DFT results

At the HSE06 + SOC level, mobile holes (h⁺) in LaAgZnAs<sub>2</sub> (space group P3m1) shows a peak τ-scaled power factor σS²/τ at 300 K of 8.1 ×10¹⁰ W/(m K² s), a peak τ-scaled power factor σS²/τ at 600 K of 28 ×10¹⁰ W/(m K² s) and a peak τ-scaled power factor σS²/τ at 900 K of 55 ×10¹⁰ W/(m K² s).
At the HSE06 + SOC level, mobile holes (h⁺) in Na<sub>4</sub>TiO<sub>4</sub> (sodium orthotitanate) (space group P-1) (remark: The holes are so heavy that they may hop rather than move in bands, which the calculation assumes) shows a peak τ-scaled power factor σS²/τ at 300 K of 5.5 ×10¹⁰ W/(m K² s), a peak τ-scaled power factor σS²/τ at 600 K of 7.0 ×10¹⁰ W/(m K² s) and a peak τ-scaled power factor σS²/τ at 900 K of 7.3 ×10¹⁰ W/(m K² s).